AlPd6Ta in P63/mmc, #194 / DFT (r2SCAN) / G: 88 GPa / Young's modulus E: 231 GPa